Ru(0001), with a full layer of H in fcc hollows, surface Ru atom (bonded to 2 H and 9 Ru; level with the adsorbate-free surface's top heavy atom) beside reacted ClF3 (split into ClF2 (on Ru) and F (on Ru)), coverage 0.99 per nm² by r²SCAN on r²SCAN+rVV10 geometries (remark: other products may be lower) → Bader charge of Ru (ground state) 0.17 e, Bader charge of Ru (with the core hole, counting its charge) -0.15 e
dried a-SiO2 slab with a free OH coverage of 1.4 nm⁻² and strained Si exposed at the surface, surface Si atom (bonded to 4 O, and to N of the adsorbate; 1.4 Å below the adsorbate-free surface's top heavy atom) beside intact adsorbed trimethyl(pyrrolidino)silane, adsorbed at a surface density of 0.69 × 10¹⁴ per cm² by r²SCAN+rVV10 (remark: one small patch, and a learned potential made the glass; the surface is metastable, as it has a lower form) → shortest bond length Si-O 1.71 Å, longest bond length Si-O 1.74 Å, bond length Si-N (to the adsorbate) 1.96 Å
face-centered cubic Rh, Zn(Rh) defect by DFT-PBEsol (remark: this method missed its lab check) → relaxation volume -0.2 Å³, slope of the formation energy with tensile biaxial strain in the (111) plane 4 meV/%, slope of the formation energy with tensile strain under uniaxial stress along [100] 1 meV/%
F⁻-induced Ge–Si bond scission in the SiGe model cluster GeHF2-SiH3 in water, 3 added explicit waters, c(etchant) = 1 mol/L, along the associative path by r²SCAN-D4/SMD//B3LYP-D4 (remark: this method missed its lab check) → Gibbs energy of the reactant complex relative to the separated reactants (25 °C) 31.8 kJ/mol, Gibbs energy of the first intermediate relative to the separated reactants (adduct, 25 °C) 1.5 kJ/mol, Gibbs energy of the second transition state relative to the separated reactants (Ge-O forms, 25 °C) 52.9 kJ/mol, Gibbs energy of the second intermediate relative to the separated reactants (adduct, 25 °C) 47.3 kJ/mol, Gibbs energy of the third transition state relative to the separated reactants (Ge-Si breaks, 25 °C) 136.2 kJ/mol, Gibbs energy of the third intermediate relative to the separated reactants (with the bond broken and a new group on the center, 25 °C) 118.8 kJ/mol